First-principles data

We ran HISS on a Ge dangling bond backed by two Si and one Ge near the interface of SiO$_2$ on relaxed Si$_{0.5}$Ge$_{0.5}$(001) (0.5 Å into the Si0.5Ge0.5 from interface 2, total charge 0, reaction: Ge-H + HF → Ge-F + H2) (remark: one path at one site in one model; the products have a lower arrangement; not checked against measurements) and found that its backward barrier is 1.21 eV and its reaction energy, ΔE is 0.50 eV.